DFT results

According to DFT-PBEsol, neutral interstitial La in La2Ni4P3 (lanthanum nickel phosphide) in I-4m2 (36-site supercell) has a density of states within about 0.4 eV of the Fermi level of 0.396 states/eV per atom.
At the DFT-PBEsol level, a (010) film of GdSi (about 8 Å thick, with La for the outermost Gd) shows a work function of 2.69 eV.
According to optB88-vdW, a Li dopant on a Ge site (site 2 of 3) in ordered Sn0.5Ge0.5Se in P3m1 (substituted fraction x = 1/9) (remark: doubtful: it includes the strain energy of another functional's geometry) has a substitution energy of -1.34 eV.
At the DFT-PBEsol level, the (1 0 0) surface of ordered SnAs0.8P0.2 in I4/mmm (4.0-Å-thick slab) shows a work function of 5.04 eV.